DFT results

## CoGaSn (space group I4/mmm, No. 139)
r2SCAN results
remark: metallic, and in good metals electrons carry most of the heat
bulk modulus divided by modulus of rigidity: 1.86
longitudinal sound velocity: 4.65 km s⁻¹
transverse sound velocity: 2.60 km s⁻¹
average elastic wave velocity v_m: 2.89 km s⁻¹
θ_Debye: 342 K
amorphous limit of the lattice thermal conductivity: 0.86 W/m-K

## CsAuCl3 (space group Pm-3m)
r2SCAN+rVV10 results
remark: metallic, and in good metals electrons carry most of the heat
bulk modulus divided by modulus of rigidity: 2.60
longitudinal sound velocity: 3.59 km s⁻¹
transverse sound velocity: 1.81 km s⁻¹
average elastic wave velocity v_m: 2.03 km s⁻¹
θ_Debye: 202 K
amorphous limit of the lattice thermal conductivity: 0.45 W/m-K

## VCo2B4 (space group Immm)
r2SCAN results
remark: metallic, and in good metals electrons carry most of the heat
bulk modulus divided by modulus of rigidity: 1.46
longitudinal sound velocity: 9.52 km s⁻¹
transverse sound velocity: 5.69 km s⁻¹
average elastic wave velocity v_m: 6.30 km s⁻¹
θ_Debye: 951 K
amorphous limit of the lattice thermal conductivity: 3.0 W/m-K

## MgNb2Rh3 (space group P4/mmm, No. 123)
r2SCAN results
remark: metallic, and in good metals electrons carry most of the heat
bulk modulus divided by modulus of rigidity: 2.79
longitudinal sound velocity: 5.25 km s⁻¹
transverse sound velocity: 2.59 km s⁻¹
average elastic wave velocity v_m: 2.90 km s⁻¹
θ_Debye: 347 K
amorphous limit of the lattice thermal conductivity: 0.94 W/m-K